Calculated properties

GFN1-xTB (tight binding) gives Al3PAs2 [P-3m1] a polycrystalline shear modulus in the Voigt-Reuss-Hill approximation of 37.74 GPa, a polycrystalline Young's modulus (Hill) of 99.14 GPa, an elastic stiffness constant C11 of 137.5 GPa, an elastic stiffness constant C12 of 57.61 GPa, an elastic stiffness constant C13 of 71.77 GPa and an elastic stiffness constant C33 of 119.9 GPa.